With r²SCAN, we obtain for Hf2ZrO6 (Pca21) (remark: without LO-TO splitting) a highest optical phonon frequency at Γ of 736 cm-1.